First-principles data

We ran RPBE on r2SCAN+rVV10 geometries on (0001)-oriented wurtzite Al0.67Sc0.33N between shorted (110)-oriented molybdenum electrodes (8 cation planes thick, ordered alloy with zigzag chains of the rarer cation, bcc Mo strained to fit the film, abrupt single-domain model, with Sc in place of all the outermost cations at its top interface, polarized toward the top interface) (remark: not checked against measurements) and found that its out-of-plane internal field E_int in the film (positive if parallel to the polarization) is 6.7 MV/cm. When the band of the torsion of OH bonded to Ga (one mode per cell) at the reacting site after the step O-H* + AlMe3 → O-AlMe2* + CH4 on amorphous InGaZnO4 with 6.9 OH per nm² (1.2 nm² cell) is calculated with r2SCAN+rVV10 (remark: such values missed their lab check in r2SCAN+rVV10; one small patch, and a learned potential made the glass; the product may have lower forms), the harmonic vibrational wavenumber ν̃ is 398 cm-1 and the ω_harm (D in place of H) is 292 cm-1. When the reaction Ti-O + NH3 → Ti-NH2 + H-O of one molecule with one Ti-O bond in amorphous-phase TiSi2O6 (minimum over the sampled bonds of this type) is calculated with r2SCAN on r2SCAN+rVV10 geometries (remark: barely checked against measurements; a learned potential made the glass; probably about 0.2 eV too low, to judge by coupled cluster on molecules; the search is unsure in glasses with a metal; a higher saddle may lie on the way), the transition state energy ETS (referenced to the free gas and pristine glass) is 0.28 eV. We ran LAK on r2SCAN geometries on an O atom (bonded to 1 In and 2 Zn; to 2 In and 2 Zn without the defect; 2.67 Å from the defect) at an O vacancy holding two H (charge 0; as two H on metals; the missing O was bonded to 3 In and 1 Zn; nearest metals Zn at 1.9 Å, In at 2.1 Å, In at 2.2 Å, In at 2.8 Å and In at 3.0 Å) in amorphous ternary oxide containing indium and zinc in a mole ratio of 1 to 1 (remark: such values missed their lab check; a learned potential made the glass) and found that its ¹⁷O quadrupolar coupling constant C_Q is 4.90 MHz. When Li_i–Zn_Ga in monoclinic gallia (charge +1, spin 1/2, on the Ga site with 4 O at a mean 1.84 Å, about C1 symmetry, nucleus: Zn with 4 O at 1.85 to 2.02 Å and 1 Li at 2.27 Å, part of the defect, 1.92 Å from the atom with the most spin) is calculated with DFT-HSE06, the ⁶⁷Zn quadrupolar coupling constant CQ is -25.4 MHz, the quadrupolar asymmetry parameter ηQ is 0.33, the atomic spin population (Voronoi partitioning) is 0.002 electrons, the s-orbital spin population in the atom's PAW sphere is -0.004 electrons, the p-orbital spin population in the atom's PAW sphere is -0.005 electrons and the d-projected spin magnetization within the atom's PAW sphere is 0.011 electrons. We ran optB88-vdW//rev-vdW-DF2 on the bond-breaking step that turns adsorbed Hf(NH)Cl2 into adsorbed HfNCl2 plus hydrogen adatom on Hf/N-terminated HfN(100) (remark: the same calculation in rev-vdW-DF2 missed its lab check; the barrier may be too low, as DFT didn't follow the whole path) and found that its energy barrier for the surface reaction from the adsorbed initial state is 0.99 eV. When the recoil ejection of Cl from the surface of Si0.5Ge0.5(100)-(2×1), with one H on each dimer atom, then modified (added HCl: 2.4 per nm²) (kick along the outward normal to the Cl atom, which has 1 Cl-Si bond to the surface and is outermost, 1.22 nm² cell at 0 K) is calculated with r2SCAN molecular dynamics (remark: not checked against measurements; from the kinematics of one elastic head-on hit from behind, so not a sputtering threshold), the kinematic minimum of the He ion energy for producing the threshold recoil is 11.2 eV, the kinematic minimum of the Ne ion energy for producing the threshold recoil is 4.43 eV, the kinematic minimum of the Ar ion energy for producing the threshold recoil is 4.11 eV, the kinematic minimum of the Kr ion energy for producing the threshold recoil is 4.90 eV, the kinematic minimum of the Xe ion energy for producing the threshold recoil is 6.11 eV and the electron energy Ee required to produce the threshold recoil in a head-on elastic collision is 62.3 keV. When the etch step (*Cl)3(*O)(*OH)ZrCl → the surface without it + ZrCl4(g) (ZrCl4 leaving; once the site has reacted with 4 HCl) on bare monoclinic ZrO2(001) (1.07 nm² cell) is calculated with RPBE//r2SCAN+rVV10 (remark: not checked against measurements; the saddle covers only part of the step; the surface is metastable, as it has a lower form), the activation barrier is 1.29 eV and the effective activation energy Ea,eff (largest rise from any state to any subsequent state, desorption included) is 1.29 eV. When a Zn atom (bonded to 4 O; 3.81 Å from the defect) at interstitial H (charge -1; as a hydroxyl; nearest metals In at 2.5 Å, In at 2.6 Å, In at 2.8 Å, In at 2.9 Å and In at 3.3 Å) in amorphous ternary oxide containing indium and zinc in a mole ratio of 1 to 2 is calculated with LAK on r2SCAN geometries (remark: such values missed their lab check; a learned potential made the glass; metals trap two of the electrons, and in HSE06 such forms are almost never as stable as charge +1; includes a lasting rearrangement of the glass), the QCC C_Q for Zn-67 is -22.8 MHz. We ran r2SCAN ΔSCF on HSE06 geometries on an added N atom (bonded to 1 Al at 1.80 Å, 1 Ga at 1.91 Å and 1 In at 2.10 Å; 0.1 Å into the amorphous In3GaZn2O8 from the interface) at an O vacancy with added N (charge -1; 0.1 Å into the amorphous In3GaZn2O8 from the interface) in a stack of amorphous Al2O3 on amorphous In3GaZn2O8 (remark: atoms' shifts narrowly missed their lab check; one small model of the interface) and found that its XPS binding energy of N 1s from the valence-band edge of amorphous In3GaZn2O8, with single-line calibration to experiment is 394.18 eV. When a Fe_i center in cubic diamond (carbon) (defect charge -1, spin magnetic moment 1 μB) is calculated with r2SCAN + T-matrix (remark: not checked against measurements; leaves out scattering by the defect's spin or reorientation; rough, as its spin state depends on the k-points), the first (lowest) phonon-scattering resonance frequency, from phase shifts, whether sharp or broad is 4.1 THz. When an Au_Ga center in zinc-blende gallium(III) phosphide is calculated with DFT-HSE06 (remark: spin-orbit coupling matters here, and is left out; may be too deep; less sure for a partly filled d or f shell), the charge-state transition level (1-/0) referenced to the VBM is 0.61 eV, the charge-state transition level (1-/0) under the CBM is 1.65 eV, the charge-state transition level (2-/1-) referenced to the VBM is 1.14 eV and the charge-state transition level (2-/1-) under the CBM is 1.12 eV. When the reaction Ni(iPr-dad)* → Ni(CH3CH(CH3)NCHCHNC(CH3)CH3)* + H* on Ni/Si-terminated NiSi(010) (axes b < a < c) (iPr-dad: 1,4-diisopropyl-1,4-diazabutadiene) is calculated with rev-vdW-DF2, the transition-state C–H bond length for the bond being broken is 1.70 angstrom, the modulus of the imaginary harmonic frequency of the transition structure on a rigid slab is 497 cm-1, the Q_ads^TS (Bader, net) is -1.50 e and the ZPE(TS) − ZPE(reactant state) is -0.16 eV. When the reaction Si-O + H2 → Si-H + H-O of one molecule with one Si-O bond in amorphous-phase MgSiO3 (local geometry of one site picked for a low-energy final state: 1.62 Å bond from the attacked Si (4 O ligands) to the leaving O (bound to 1 Si and 2 Mg, angles to the bond 91° and 170°)) is calculated with PBE0-D3(BJ) on r2SCAN+rVV10 geometries (remark: barely checked against measurements; a learned potential made the glass; other bonds change too; probably about 0.2 eV too low, to judge by coupled cluster on molecules; the search is unsure in glasses with a metal; includes the molecule's move from another atom, where it may react more easily), the activation energy Ea from the lowest-energy pre-reaction state at the bond is 1.98 eV. When Sr-doped polar orthorhombic Hf0.25Zr0.75O2 (Pca2₁) with Sr on 3.12% of cation sites and charge-compensating vacancies on 1.56% of O sites (stress-free, single Zr24Hf7SrO63 special quasirandom structure, collective polarization reversal through the nonpolar tetragonal intermediate) is calculated with DFT-r2SCAN (remark: the same calculation in r2SCAN+rVV10 missed its lab check; real films switch at far lower fields), the ideal coercive field from the steepest point of the switching energy profile, forward is 9.6 MV/cm and the backward-switching intrinsic Ec, from the steepest gradient of the energy–polarization path is 5.9 MV/cm. When the band of the symmetric Ru-Si stretch of SiH bonded to three Ru (one mode per cell) at the reacting site after the step SiH3* → SiH2* + H* (earlier: SiH4 dissociates at its bond to H) on Ru(0001) (clean) (cell covering 1.0 square nanometres) is calculated with r2SCAN+rVV10 (remark: other bonds also changed, which the equation doesn't show; the product may have lower forms), the average length of the stretching bonds is 2.350 angstrom and the k∥ (Cartesian, interatomic, along the bond) is 7.1 eV/Å².